amorphous Ga-Zn oxide (Ga:Zn = 2:1), O atom (neighbours Ga at 1.83 Å (which has 4 O), Ga at 1.84 Å (4 O), Zn at 2.02 Å (4 O)), defect-free, quenched sample 7, 1 eV broadening, energy scale calibrated to ZnO's measured peak by LAK with a full core hole on r²SCAN geometries (remark: not checked against measurements; a learned potential made the glass) -> peak cross-section of the O K-edge absorption (the only peak) 1.21 Mb
OH-terminated α-cristobalite SiO₂(101) with 4.9 single Si-OH groups per nm², band of the Hf-Cl stretch of Cl bonded to Hf (2 modes per cell) at the reacting site after the step O-HfCl3* + H2O2 → O-HfCl2(OOH)* + HCl (earlier: HfCl4 binds at O-H and loses Cl as HCl), 1.6 nm² cell by rev-vdW-DF2 (remark: the product may have lower forms) -> mean length of the stretching bonds 2.375 Å
amorphous InGaZnO_x (In/Ga/Zn molar ratio 1/1/2), In atom (bonded to 6 O at 2.13 to 2.42 Å), defect-free, quenched sample 7 by r²SCAN with semicore states (remark: such values missed their lab check, which had only other elements; a learned potential made the glass) -> quadrupole coupling C_Q of ¹¹⁵In 166 MHz
the reaction SiHCH2CHCH2* → SiCH2CHCH2* + H* on Ni/Si-terminated NiSi(010) (axes b < a < c) by RPBE//rev-vdW-DF2 -> activation barrier from the adsorbed reactant 0.64 eV